Computed values

We ran HSE06 on r2SCAN geometries on Zn-doped 4H-SiC (P6₃mc, 1.56% of Si sites substituted, 7.6×10²⁰ cm⁻³) (periodically repeated neutral dopants, h site coordinated by 4 C, r2SCAN lattice constants of the pristine host, site symmetry 3m, no SOC) (remark: not checked against measurements) and found that its calculated host bandgap before doping is 3.136 eV.

When subsurface B_i in Mo(100) (B in its lowest-energy position at depths up to 2.15 Å, 1.3 atoms nm⁻²) is calculated with BEEF-vdW on rescaled rev-vdW-DF2 geometries (remark: the same calculation in rev-vdW-DF2 missed its lab check on pure metals; a host atom moved far off its site; metastable, as a structure with a displaced host atom lies lower), the solution energy of boron with respect to gaseous BH3 less 3/2 H2 (exothermic negative) is -0.57 eV and the E_rel with respect to B_ads is 1.54 eV.

We ran r2SCAN+rVV10 on a near-interface hydrogen interstitial in a-Al2O3/ML-MoS2 (0.4 Å into the monolayer MoS2 from interface 1, bonded to 1 O at charge +1, bonded to 1 S at charge -1, Fermi level at the VBM of monolayer MoS2, against H2 molecules) (remark: one site in one model; its depth differs with its charge; not checked against measurements) and found that its formation energy, charge state +1 is -2.13 eV.

When interstitial Cr in InAl3As4 (P-43m) (an ordered alloy) is calculated with r2SCAN with HSE06 band edges (remark: a lower state may be missing; a charge may not be stable; a further charge may be stable), the highest stable charge q is 2 e.

When Al–F bond cleavage in Al(N(CH3)2)F2* yielding Al(N(CH3)2)F* and F* on the Al/Ru termination of RuAl(110) is calculated with RPBE//rev-vdW-DF2, the E_a from the adsorbed reactant is 0.70 eV and the E_TS − E(gas-phase reactant) is -0.39 eV.

When a Cl atom (bonded to Hf) of intact adsorbed HfCl4 on bare, unpassivated (101) surface of the anatase polymorph of TiO2 (surface coverage 0.86 nm⁻²) is calculated with r2SCAN+rVV10, the Cl–Hf bond length is 2.34 Å and the height along the surface normal, measured from the adsorbate-free slab's topmost heavy atom is 3.7 Å.

We ran PBEsol ΔSCF on HSE06 geometries on an Al atom (bonded to 3 N at 1.86 Å; 2.1 Å from the defect's centre; 0.9 Å into the Al0.25Ga0.75N from the interface at the N face (000-1) of GaN) at an N vacancy (charge +1; 1.6 Å into the Al0.25Ga0.75N from the interface at the N face (000-1) of GaN) in a stack of fully strained Al0.25Ga0.75N on (0001) GaN (remark: atoms' shifts narrowly missed their lab check; one small model of the interface; the alloy is an ordered stand-in; the frozen core made Al's shifts 12% off in test molecules) and found that its Al 2p core-level shift (CLS) from the mean binding energy inside the Al0.25Ga0.75N in the absence of the defect is 0.70 eV, its aluminum 2p chemical shift excluding final-state screening, referred to the average photoemission line inside the Al0.25Ga0.75N without the defect is 1.05 eV and its screening contribution to the Al 2p core-level shift, referenced to the average inside the Al0.25Ga0.75N without the defect is -0.35 eV.

When an O atom (bonded to 4 Zn; 3.41 Å from the defect) at an O vacancy holding one H (charge +1; as H on metal; the missing O was bonded to 2 In and 2 Zn; nearest metals Zn at 2.0 Å, In at 2.3 Å, In at 2.3 Å, Zn at 3.0 Å and Zn at 3.1 Å) in amorphous In-Ga-Zn oxide (In:Ga:Zn = 2:1:3) is calculated with r2SCAN (remark: such values missed their lab check; a learned potential made the glass), the ¹⁷O quadrupolar coupling constant C_Q is 2.41 MHz and the asymmetry η_Q of the quadrupole coupling tensor is 0.52.

When the complex formed by Sn on the Hf site and Ba on the Hf site in monoclinic HfO2 (P2_1/c) (charge -1, spin 1/2, about C1 symmetry, nucleus: O with 3 Hf at 2.05 to 2.11 Å, 2.61 Å from the atom with the most spin) is calculated with PBEsol on HSE06 geometries, the ¹⁷O isotropic hyperfine coupling constant is -6.61 MHz, the ¹⁷O anisotropic hfi parameter (A∥ − a)/2 is -6.21 MHz, the C_Q(¹⁷O) is -0.46 MHz and the N↑ − N↓ in the atom's Voronoi cell is 0.038 electrons.

When the complex formed by a vacant N site and Hf on the Si site in β-Si3N4 (P6_3/m) (charge 0, spin 1/2, on the N site with 3 Si at a mean 1.73 Å, about Cs symmetry, nucleus: N with 3 Si at 1.72 to 1.73 Å, 3.82 Å from the atom with the most spin, mean of 2 alike) is calculated with r2SCAN on HSE06 geometries (remark: in a test radical the isotropic part was over 25% off the all-electron value), the isotropic part of the nitrogen-14 hyperfine tensor is 4.86 MHz and the ¹⁴N dipolar HFCC A_dip (A∥ = A_iso + 2A_dip) is 0.86 MHz.

We ran RPBE on a single Ni adatom at an A step (with a square microfacet) of Ir(111) (remark: the same calculation in r2SCAN+rVV10 missed its lab check on barriers; functionals disagree on its spin) and found that its diffusion barrier for hops on the terrace above the step is 0.186 eV, its diffusion barrier for hopping along the lower step edge is 0.753 eV, its E_hop for descent over the step (from the upper edge) is 0.347 eV, its additional step-edge barrier for hopping down, taken as descent saddle energy minus terrace saddle energy is 0.040 eV, its step-edge exchange barrier for downward transport, referenced to the adatom at the upper edge is 0.976 eV and its ESB for descent by exchange (descent transition state relative to terrace transition state) is 0.668 eV.

We ran HSE06 on S on O's site next to a vacancy of O in wurtzite ZnO (P63mc) (net spin 0 μB at charge +2 and 1 μB at charge +1, in a metastable form at charge +1) (remark: one charge is never the lowest (negative U); from an extrapolated curve; such barriers missed their lab check, and real ones can be far lower) and found that its classical barrier for electron capture at charge state +2 (configuration-coordinate diagram) is 0.06 eV, its ΔE_b for e⁻ capture (Marcus), initial charge state +2 is 0.07 eV and its hole capture barrier from Marcus theory (initial charge state +1) is 0.12 eV.